Computed values

AlN in F4̄3m, in shear on (111) along [-1-12], other stresses relaxed by DFT (r2SCAN) -> elastic strain energy per atom at a shear strain of 1.4% 0.6 meV/atom, elastic strain energy per atom at a shear strain of 3.5% 3.9 meV/atom, elastic strain energy per atom at a shear strain of 7% 16.5 meV/atom, elastic strain energy per atom at a shear strain of 10.5% 39.0 meV/atom, elastic strain energy per atom at a shear strain of 14% 72.2 meV/atom, elastic strain energy per atom at a shear strain of 17.5% 116.9 meV/atom
argutite (GeO₂), Ba substituting for Ge (BaGe) by hybrid DFT (HSE06) (remark: not converged with the cell's size; the host's gap may be too narrow) -> ε(0/+1) − Ev 0.33 eV, Ec − ε(0/+1) 3.45 eV
Ta(CH₃O)₅* + H* → Ta(CH₃O)₄* + CH₃OH* on the N-terminated ε-TaN(101̄1) surface by harmonic transition-state theory on rev-vdW-DF2 (remark: this method missed its lab check on barriers; the saddle is only one stage's, and another may be higher; DFT didn't follow the whole path) -> log10 of the forward rate constant in s⁻¹ at 200 °C, per site at unit coverages -9.9, log10 of the forward rate constant in s⁻¹ at 300 °C, per site at unit coverages -5.7, log10 of the forward rate constant in s⁻¹ at 400 °C, per site at unit coverages -2.8, log10 of the reverse rate coefficient in s⁻¹ per surface site at 300 °C, for unit coverages of the reacting species -1.4
amorphous InGaZnO₄ slab bearing 6.9 OH per square nanometer of surface, band of the twist of SiH2 bonded to two O (mixed with the torsion of OH bonded to Si; one mode per cell) at the reacting site after the step O-SiH2(NEt2)* + H2O → O-SiH2(OH)* + HNEt2 (earlier: SiH2(NEt2)2 binds at O-H and loses NEt2 as HNEt2), 1.2 nm² cell by rev-vdW-DF2 (remark: not checked against measurements; one small patch, and a learned potential made the glass; the product may have lower forms) -> IR intensity per cell with the field normal to the surface 4.1 km/mol